gaseous MoCl3(NEtMe)⁻ (quartet, anion of: trichloro(ethylmethylamido)molybdenum) was studied in ωB97X-D3(BJ), where its Hirshfeld atomic charge of Mo equals 0.46 e, its least positive Hirshfeld charge at a single Cl center equals -0.39 e, its highest q_Hirshfeld among the Cl atoms equals -0.38 e, its Hirshfeld fragment charge q(NEtMe) equals -0.29 e, its Hirshfeld spin population on the Mo atom equals 2.53 and its least positive Hirshfeld spin population of any chlorine atom equals 0.11.
An O atom (bonded to 1 Ga and 3 Zn; to 1 Ga and 2 Zn without the defect; 3.09 Å from the defect) at interstitial H (charge -1; as H on metal; nearest metals Zn at 1.6 Å, Ga at 1.7 Å, Zn at 3.0 Å, Zn at 3.2 Å and Ga at 3.3 Å) in InGaZnO₄ in the amorphous state was studied in DFT-r2SCAN (remark: such values missed their lab check; a learned potential made the glass; usually not the lowest form at this charge), where its ¹⁷O C_Q equals 3.46 MHz and its η_Q equals 0.68.
Within ωB97M-V//ωB97X-D3(BJ), the gas-phase dissociation InF3(thf)⁺ (rearranged) → InF3 + THF⁺ (thf: tetrahydrofuran) (remark: not checked against measurements) is found to have a dissociation energy at 0 K of 0.91 eV.
interstitial oxygen in amorphous indium gallium oxide (In:Ga = 2:1) (O_a–O_b peroxo species when q = 0, r(O_a–In) = 2.14, 2.15 Å, r(O_b–In) = 2.27, 2.28, 2.63 Å) was studied in HISS (remark: a learned potential made the glass; not checked against measurements, and a related check on crystals missed; a single hole may be bound too weakly; one site in one model; includes a lasting rearrangement of the glass; a lower form of another sort isn't counted), where its correlation energy U equals -1.83 eV.
wurtzite Al₀.₈₃Sc₀.₁₇N doped with 16.7% Y on the cation sites (unstressed, one Al₃₂Sc₈Y₈N₄₈ SQS, uniform polarity inversion across the flat-layer hexagonal state) was studied in DFT-r2SCAN (remark: the same calculation in r2SCAN+rVV10 missed its lab check; real films switch at far lower fields), where its forward-switching intrinsic E_c, from the steepest gradient of the energy–polarization path equals 19.3 MV/cm and its E_c (intrinsic, max. path slope, backward) equals 21.6 MV/cm.
Within HSE06 on r2SCAN geometries, an O atom (bonded to 4 Ga; to 3 Ga without the defect; 2.56 Å from the defect) at interstitial H (charge -1; as a hydroxyl; nearest metals Ga at 2.5 Å, Ga at 2.5 Å, Zn at 2.9 Å, Ga at 3.0 Å and Ga at 3.2 Å) in amorphous gallium-zinc oxide (2:1 Ga:Zn) (remark: such values missed their lab check; a learned potential made the glass; metals trap two of the electrons, and in HSE06 such forms are almost never as stable as charge +1; includes a lasting rearrangement of the glass) is found to have a ¹⁷O C_Q of -2.57 MHz.
Within ωB97X-D3(BJ), gaseous Fe(CO)4(PH3)⁺ (doublet, cation of: tetracarbonyl(phosphine)iron) is found to have a largest C–Fe–P bond angle of 165 °.
Within r2SCAN on r2SCAN+rVV10 geometries, the reaction Si-N + H2S → Si-SH + H-N of one molecule with one Si-N bond in a-SiN:H ([H] = 20 at.%, cell composition Si₄₄N₆₂H₂₆) (at one 1.79 Å bond picked for a low transition state, for a low product and as typical, with the attacked Si bonded to 1 H and 3 N, and the leaving N to 1 H and 2 Si at angles of 109° and 136° to the bond) (remark: not checked against measurements; the glass is a bond-switching model; includes a lasting rearrangement of the glass) is found to have a pre-reaction complex (PRC) formation energy from the free gas molecule and the empty glass host of 0.37 eV.
a single Br dopant replacing a host atom 0.3 Å under the Ru(101̄1) surface (structural relaxation displaces bromine from the site) was studied in rev-vdW-DF2 (remark: this method missed its lab check on pure metals), where its substitution energy of Br for Ru (Br referenced to gas-phase HBr minus ½ H₂, Ru to solid Ru) equals -0.78 eV and its energy of segregation from the corresponding site 4.4 Å deep to this site (negative if favorable) equals -4.91 eV.
gaseous PhCOOH⁻ (doublet, anion of: benzoic acid) was studied in ωB97X-D3(BJ), where its ZPE equals 3.063 eV.
Within DFT-r2SCAN, Ta at the Mo(110)/α-quartz SiO₂(0001) coincidence interface with O-terminated SiO₂ (areal solute density 1/1.19 nm⁻², commensurate 17:6 surface cells, θ = 4.7°, ε(SiO₂) = -0.9%, -4.3%) (remark: not checked against measurements; an idealized interface, with no sites tried inside the SiO2; the partner has distorted; the conductor would break within itself first; the fracture surfaces are metastable; the bare oxygen-rich face may have a lower form) is found to have a fracture-surface segregation energy of a solute in Mo, from a bulk substitutional site to the Mo fracture surface, negative if bound of 0.02 eV.
the reaction Ti(C₂H₅)F₃* + H* → TiF₃* + C₂H₆* on Al-terminated Al₃Ti(110) was studied in harmonic transition-state theory on r2SCAN+rVV10//rev-vdW-DF2 (remark: the same calculation in rev-vdW-DF2 missed its lab check on barriers; may include the slab's own magnetism), where its log10 of the reverse rate constant in s⁻¹ at 300 °C, per site at unit coverages equals 5.2.
Ti adsorbed on free-standing monolayer 1T-SnSe₂ was studied in rev-vdW-DF2, where its stable charge state at midgap Fermi level equals 1 e.
An F atom (bonded to Ti of the surface) of reacted HF (split into F (on Ti) and H (on Ti)) on bare, unpassivated (100) TiN (areal coverage of 0.86 per square nanometer) was studied in PBEsol ΔSCF on r2SCAN+rVV10 geometries (remark: its lab check passed, but had no case like this; other products may be lower), where its F 1s core-level binding energy relative to E_F (calibrated against one experimental peak) equals 683.94 eV.
Within LAK on r2SCAN geometries, B-doped SiGe (F-43m, 6.25% of Ge sites substituted, 1.5×10²¹ cm⁻³) (chemically ordered alloy, periodic neutral impurities, r2SCAN lattice of the undoped host, spin-orbit coupling neglected) (remark: not checked against measurements) is found to have a Fermi velocity relative to that of the undoped band, corrected for supercell zone folding of 0.98, a fraction of spectral weight remaining in the unfolded band at the Fermi surface (FS) of 97 %, a projection of the band onto B atoms at the Fermi surface of 2.7 % and a projection of the pristine host band onto the atom the dopant replaces, at the Fermi surface of 3.6 %.
bis(N,N'-diisopropylacetamidinato)cobalt adsorbed on α-cristobalite SiO2(101) with 4.9 single silanols per nm² (undissociated, 0.61 molecules/nm²) was studied in r2SCAN+rVV10, where its adsorbate charge state from Bader charge analysis (net charge, electron gain negative) equals 0.09 e, its vacuum level shift ΔE_vac due to adsorption equals -0.65 eV and its absolute Hirshfeld spin moment of the adsorbate equals 2.96 μB.
An In atom (bonded to 6 O; 3.85 Å from the defect) at an O vacancy (charge +2; the missing O was bonded to 4 In and 1 Ga; nearest metals Ga at 2.2 Å, In at 2.2 Å, In at 2.4 Å, In at 2.5 Å and In at 2.6 Å) in amorphous indium-gallium oxide (3:1 In:Ga) was studied in DFT-r2SCAN (remark: not checked against measurements; a learned potential made the glass; includes a lasting rearrangement of the glass; without the cell's charged background, about 0.2 eV higher per unit of positive charge; with the core hole its sign may differ), where its In 1s BE shift (initial state only) vs. mean In BE of the defect-free film equals -0.05 eV and its initial-state In 1s core-level binding energy shift relative to the same atom in the defect-free structure equals -0.03 eV.
Within DFT-r2SCAN, the Σ27 (552)[1-10] symmetric tilt grain boundary in bcc Fe (remark: r2SCAN probably overstates its magnetism) is found to have a radius of the largest interstitial hole, to the nearest nucleus of 1.92 angstrom.
gaseous TaF3(OtBu) (name: (tert-butoxo)trifluorotantalum) was studied in ωB97M-V//ωB97X-D3(BJ) (remark: not checked against measurements), where its adiabatic ionisation potential (AIP) equals 6.34 eV.
wurtzite AlN with Zn on 8.33% of the cation sites and Ti on 8.33% of the cation sites ((0001) film at +3% biaxial strain, one quasi-random Al40Zn4Ti4N48 cell) was studied in DFT (LDA) (remark: the same calculation in r2SCAN+rVV10 missed its lab check), where its thickness-extensional coupling factor squared, k_t² equals 22.9 %.
the gas-phase dissociative ionization e⁻ + CuCl(thf) → CuCl + THF⁺ + 2 e⁻ (thf: tetrahydrofuran) was studied in PBE0-D3(BJ)//ωB97X-D3(BJ) (remark: not checked against measurements), where its E_th (thermochemical, 0 K) equals 10.46 eV.
the reaction RhH(PF3)* → Rh(PF3)* + H* on Rh(111) was studied in optB88-vdW//rev-vdW-DF2 (remark: the same calculation in rev-vdW-DF2 missed its lab check; a ligand is bound by another atom than usual), where its E_a from the adsorbed reactant equals 0.22 eV.
Within CCSD(T)//ωB97X-D3(BJ), the gas-phase dissociation HfI4 → HfI3 + I (remark: not checked against measurements) is found to have a bond dissociation energy at 0 K of 3.66 eV.
a free pair of neutral zirconium and xenon atoms (lowest-lying state found, unrestricted orbitals) was studied in scalar-relativistic LDA (remark: unlike r2SCAN's), where its N_α − N_β at R = 0.6 Å equals 2, its N_α − N_β at R = 1.1 Å equals 0.00, its N_α − N_β at R = 1.3 Å equals 0.00, its N_α − N_β at R = 1.4 Å equals 2, its N_α − N_β at R = 1.5 Å equals 2 and its N_α − N_β at R = 1.6 Å equals 2.